* configuration 838195 of 1 Al and 3 H on Si(001): PBEsol energy from the start -0.12 eV